Task: estimate the DFT-PBEsol result for MgZnSe2 [R3m].
Answer: static dielectric constant 8.8

Q: What does DFT-r2SCAN give for GaNbO₄ (gallium orthoniobate) [No. 63]?
A: The static dielectric constant is 10.0.

Q: What does DFT-r2SCAN give for CaO₃ [No. 41]?
A: The static dielectric constant is 8.8.

Task: estimate the DFT-r2SCAN result for InTaO₄ (indium orthotantalate) [No. 216].
Answer: static dielectric constant 3.6

Task: estimate the DFT-r2SCAN result for Ag₂ScF₅ [No. 71] (external pressure of 1.5 GPa).
Answer: static dielectric constant 8.8

Q: What does DFT-PBEsol give for SrTa2O6 [C2/m]?
A: The static dielectric constant is 13.0.
When SrTa2O6 (phase not stated) is measured, the static permittivity is 110.

Q: What does DFT-PBEsol give for LiAg₃TiSeS₃ [No. 160] (remark: doubtful: two programs disagree under PBEsol)?
A: The static dielectric constant is 12.7.

Q: What does DFT-PBEsol give for CaHfGeO₅ [No. 15] ((001) biaxial strain, ε = +1%)?
A: The static dielectric constant is 21.8.

Task: estimate the DFT-r2SCAN result for CsAlF₄ (caesium tetrafluoroaluminate) [No. 123].
Answer: static dielectric constant 6.4

Q: What does DFT-PBEsol give for MgSeO₄ (magnesium selenate) [No. 31]?
A: The static dielectric constant is 7.2.

Q: What does DFT-r2SCAN give for KRbAg₂O₄ [No. 38]?
A: The static dielectric constant is 6.6.

Q: What does SOGGA11 give for NaNbS₃ [No. 148]?
A: The static dielectric constant is 21.8.

Q: What does DFT-r2SCAN give for Rb3SbF6 [R3]?
A: The static dielectric constant is 7.8.

Q: What does SOGGA give for Rb₂CaMgBi₂ [No. 115] (remark: doubtful)?
A: The static dielectric constant is 13.6.

Task: estimate the DFT-r2SCAN result for NaLi3TiS4 [P-43m].
Answer: static dielectric constant 6.1

Q: What does DFT-PBEsol give for FrLuTe2 [P63/mmc]?
A: The static dielectric constant is 13.8.

Q: What does DFT-r2SCAN give for K2TeBr4I2 [I4/m] (-3% biaxial strain in the (001) plane)?
A: The static dielectric constant is 9.2.

Q: What does DFT-PBEsol give for Ca6SnSe2S6 [Fm-3m] (remark: doubtful)?
A: The static dielectric constant is 11.5.

Q: What does DFT-PBEsol give for In₂TeS [No. 31] (uniaxial [001] strain of +2%, laterally clamped) (remark: doubtful: it relaxed to a cell whose proportions differ from the given one's by over 8%)?
A: The static dielectric constant is 25.3.

Q: What does r²SCAN+D3(BJ)-ATM give for KRhSe₂ [No. 164]?
A: The static dielectric constant is 11.7.

Task: estimate the DFT-PBEsol result for SrZnCdF₆ [No. 149] ((0001) biaxial strain, ε = -1%).
Answer: static dielectric constant 8.1

Task: estimate the DFT-r2SCAN result for Ag₂Al₂Se₂TeS [No. 1].
Answer: static dielectric constant 8.8

Task: estimate the DFT-PBEsol result for BeInAlTe₄ [No. 82] (remark: doubtful).
Answer: static dielectric constant 11.8

Task: estimate the DFT-r2SCAN result for Ag₄Au₂TaNbSe₈ [No. 115].
Answer: static dielectric constant 6.2

Q: What does DFT-r2SCAN give for AcBr₂I [No. 63]?
A: The static dielectric constant is 10.1.

Task: estimate the DFT-PBEsol result for 2H-carborundum ((112̄0) in-plane biaxial strain of +2.4%, no out-of-plane cell relaxation).
Answer: static dielectric constant 10.9
Experiment gives unstrained SiC (α, P63mc) a static permittivity of 9.7 (298 K, DC).

Q: What does DFT-PBEsol give for CaBa4Se3S2 [Cm] (on the lattice of CaPb4Se3S2)?
A: The static dielectric constant is 14.1.

Task: estimate the DFT-r2SCAN result for CsCl-type potassium hydride ((001) biaxial strain, ε = -2.4%).
Answer: static dielectric constant 8.8

Task: estimate the DFT-PBEsol result for K₂Sn₂Se₅S [No. 1] (remark: doubtful).
Answer: static dielectric constant 13.1

Q: What does DFT-PBEsol give for KAgCaSeS [No. 2]?
A: The static dielectric constant is 9.5.

Task: estimate the DFT-r2SCAN result for Rb4H2O2BrCl [Pm].
Answer: static dielectric constant 6.0

Task: estimate the DFT-r2SCAN result for Lu₂Si₂O₇ (lutetium disilicate) [No. 12] ((100) biaxial strain, ε = +1.5%).
Answer: static dielectric constant 8.5